We ran rVV10 on triclinic C4H8N2O2Se (P-1, no. 2) (+1% biaxial strain parallel to (010)) and found that its E_strain is 0.130 meV/atom and its average in-plane stress (tensile positive) is 0.250 GPa.
When cubic Mn4N (Pm-3m, no. 221) (+1.5% biaxial strain parallel to (110)) is calculated with DFT-LDA, the E_strain is 7.868 meV/atom and the average in-plane stress (tensile positive) is 8.393 GPa.
When cubic TiFe4In (F-43m, no. 216) (+2.4% biaxial strain parallel to (111)) is calculated with MACE-MPA-0 (machine-learned potential), the E_strain is 12.93 meV/atom and the average in-plane stress (tensile positive) is 6.169 GPa.
When r-BN (R3m, no. 160) (under +1.5% shear between [1-100] and [11-20]) is calculated with r²SCAN+rVV10, the E_strain is 2.258 meV/atom and the τ is 5.477 GPa.